Calculated properties

formula & symmetry & method & result \\
\hline
Ba$_{8}$Bi$_{10}$O$_{27}$ & R$\bar{3}$, No. 148 & DFT-r2SCAN & mean Bader basin volume V$_{Bader}$ of Ba 24.4 Å³; mean Bader basin volume V$_{Bader}$ of Bi 15.5 Å³; mean Bader basin volume V$_{Bader}$ of O 14.8 Å³ \\
CaNiTi$_{2}$O$_{6}$ & C2/c, No. 15 & r2SCAN+U & average Bader charge of Ca 1.66 e; average Bader charge of Ni 1.33 e; average Bader charge of Ti 2.30 e; average Bader charge of O -1.27 e \\